Simulation summary

formula; space group; system; functional; remark; maximum spin magnetic moment on a single atom [μB]
Sn₃GeO₈; #47; N at the O position (N_O) (site 4 of 4), site fraction 1/16; DFT-r2SCAN; doubtful; 0.621
CsScMnBr6; P312; (11-20) surface, 3.4 Å film; HISS; -; 4.567